DFT results

Mn3Nb2V [P4/mmm], +2% (110) biaxial strain; HSE06 hybrid DFT (remark: without LO-TO splitting); highest phonon wavenumber at q = 0 (without LO–TO splitting) 348 cm-1
Au2NiO2Se2Sr2 [I4/mmm], in the Sr2Ag2NiO2Se2 lattice; PET-OMat-S (machine-learned potential) (remark: without LO-TO splitting); highest phonon wavenumber at q = 0 (without LO–TO splitting) 433 cm-1
chalcopyrite AgInS2 [I-42d], +4.5% [100]/[001] shear strain; B3LYP (remark: without LO-TO splitting); highest phonon wavenumber at q = 0 (without LO–TO splitting) 316 cm-1
Mg4NiGa [I422]; DFT (PBEsol) (remark: without LO-TO splitting); highest phonon wavenumber at q = 0 (without LO–TO splitting) 288 cm-1
AgScZn2 [Fm-3m]; HSE06 hybrid DFT (remark: without LO-TO splitting); highest phonon wavenumber at q = 0 (without LO–TO splitting) 244 cm-1
CHfN2Zr2 [I4mm]; PET-OMAD-S (machine-learned potential) (remark: without LO-TO splitting); highest phonon wavenumber at q = 0 (without LO–TO splitting) 593 cm-1
TaWSe3S [Pm], +0.75% biaxial strain in the (001) plane; rVV10 (remark: without LO-TO splitting); highest phonon wavenumber at q = 0 (without LO–TO splitting) 340 cm-1
Co2NiRu2 [P2/m], biaxially strained by -3% in the (001) plane, cell otherwise fixed; r2SCAN meta-GGA (remark: without LO-TO splitting); highest phonon wavenumber at q = 0 (without LO–TO splitting) 305 cm-1